First-principles data

Q: What does r2SCAN meta-GGA give for GaAu₇Ba₂ in P4̄m2, no. 115?
A: The real dielectric function ε1(633 nm) is -5.6 and the imaginary part of the dielectric function at 633 nm is 17.

Task: estimate the r2SCAN meta-GGA result for Ir₄Rh₃Cr₂ in C2/m, no. 12.
Answer: Fermi-level density of states g(EF) in the presence of SOC 0.90 per eV per atom and atomization energy per atom with SOC 5.52 eV/atom

Task: estimate the r2SCAN meta-GGA result for BiPt₄La₂Sb₃ in P4̄m2, no. 115.
Answer: intraband plasma frequency 3.61 eV, Fermi-surface rms average of vF 5.92 ×10⁵ m/s, ρ0 × λ 24.3 ×10⁻¹⁶ Ω m², minimum plasma frequency 2.42 eV, largest principal value of ωp 4.07 eV and product of resistivity and electron mean free path along the most favourable axis 19.4 ×10⁻¹⁶ Ω m²

Q: What does r2SCAN meta-GGA give for Mg2Ru5GaB2 in Pmc21?
A: The Ru 4d partial density of states at the Fermi level per eV per Ru atom is 1.16, the Ga 4s partial density of states at the Fermi level per eV per Ga atom is 0.013, the Ga 4p partial density of states at the Fermi level per eV per Ga atom is 0.21 and the B 2p partial density of states at the Fermi level per eV per B atom is 0.14.